Task: estimate the PBEsol ΔSCF on r2SCAN+rVV10 geometries result for a surface W atom (bonded to 10 W, and to O of the adsorbate; 0.1 Å above the adsorbate-free surface's top heavy atom; one of 4 alike) beside reacted BuPO3H2 (split into C4H10O2P (on W) and OH (on W)) on bare W(110) (coverage 0.67 per nm²) (remark: its lab check passed, but had no case like this; other products may be lower).
Answer: core-level W 4f7/2 binding energy (from the Fermi level, calibrated to one measured line) 31.38 eV and core-level W 4f7/2 binding-energy shift (relative to the substrate's own line) -0.02 eV